Simulation summary

rVV10 gives hexagonal S2Se2SnW [P-6m2, #187] a volume of 22 Å^3/atom. PBEsol predicts that tetragonal intermetallic V3Mo2Ru [P4/mmm, #123] has an elastic stiffness coefficient c33 of 441.7 GPa, an elastic stiffness coefficient c44 of 62.92 GPa, a ħω_p (directional average) of 6.293 eV, a Drude plasma frequency for light polarized in the basal plane of 6.530 eV, a ħω_p,c of 5.791 eV and a directionally averaged resistivity–mean free path product of 7.248 10⁻¹⁶ Ω m².